Calculated properties

[r2SCAN+rVV10] C7H9BrClNO4 (space group P-1): elastic constant (C11) = 18.8 GPa, elastic constant (C12) = 9.9 GPa, elastic constant (C13) = 12.2 GPa, elastic constant (C22) = 18.4 GPa, elastic constant (C23) = 10.9 GPa, elastic constant (C33) = 25.2 GPa
[r²SCAN] EuMnRhGe2 (space group I-4m2): quadrupole coupling size (Ge) = 34.6 MHz, highest NQR line (Ge) = 5.55 MHz
[r²SCAN] SrSeO4 (space group I4_1/a): shear modulus = 35.5 GPa, Young's modulus = 92.3 GPa, Poisson ratio = 0.30, density = 4.59 g/cm³, hydrostatic bulk modulus = 76.5 GPa, universal anisotropy index = 0.66; vs experiment: SrSeO4 (monoclinic, P21/c): density = 4.23 g/cm³
[r²SCAN] Nb2Co3Pt4 (space group C2/m): nearest neighbours (Co–Co) = 2.49 Å, nearest neighbours (Co–Pt) = 2.62 Å, nearest neighbours (Nb–Co) = 2.68 Å